Compound  Symmetry  Theory  V/N [Å³/atom]
AuAlSe2  P-4m2  r²SCAN+rVV10  23.9